First-principles data

When GeO2 (P42/mnm) is measured, the refractive index is 2.05 (tetragonal, rutile). When GeO2 (hexagonal, P3121) is measured, the size of the birefringence is 0.04.
Task: estimate the an independent-particle absorption spectrum (r2SCAN, shifted to HSE06's gap) result for rutile GeO2 in P42/mnm.
Answer: calculated height of the onset of absorption above the band gap 0.83 eV, birefringence at 589 nm 0.075 and refractive index at 589 nm 1.94

Task: estimate the an independent-particle absorption spectrum (r2SCAN, shifted to HSE06's gap) result for ScAl3N4 in Amm2.
Answer: calculated height of the onset of absorption above the band gap 0.64 eV, birefringence at 589 nm 0.024 and refractive index at 589 nm 2.22

Task: estimate the an independent-particle absorption spectrum (r2SCAN+rVV10, shifted to HSE06's gap) result for Cs$_{2}$ReCl$_{6}$ (cesium hexachlororhenate) in Fm$\bar{3}$m (gap: HSE06, wavelength: 589, thickness: 500).
Answer: calculated height of the onset of absorption above the band gap 0.29 eV, refractive index at 589 nm 1.88 and birefringence at 589 nm 0.008

Task: estimate the an independent-particle absorption spectrum (r2SCAN+rVV10, shifted to HSE06's gap) result for CuAu-I ordered InGaAs$_{2}$.
Answer: calculated height of the onset of absorption above the band gap 0.11 eV, birefringence at 589 nm 0.026 and refractive index at 589 nm 3.87